DFT results

| compound | case | method | remark | result |
|---|---|---|---|---|
| Cl segregated at the Σ7 (321)[-111] symmetric tilt grain boundary in fcc Cu | solute coverage of one atom per 0.96 nm² | r2SCAN | only its sign was checked against measurements | Δ(2γ_int) per solute atom in the Rice-Wang model, solute at its most stable site on either fracture surface (negative = embrittling) -3.05 eV; solute-induced change in work of separation, with the solute at its most stable site on either fracture surface -0.51 J/m^2 |
| substitutional Ga on the S site in freestanding 2H-WS2 monolayer | - | HSE06 | such sites, shapes and spins missed their lab check | N_↑ − N_↓ (q = +1) 0.0 μ_B; d(Ga–W) to the nearest neighbour at q = +1 3.36 Å; net atomic charge of Ga from Bader analysis, charge state +1 0.60 e; N_↑ − N_↓ (q = 0) 1 μ_B; d(Ga–W) to the nearest neighbour at q = 0 3.22 Å; net atomic charge of Ga from Bader analysis, charge state 0 0.48 e |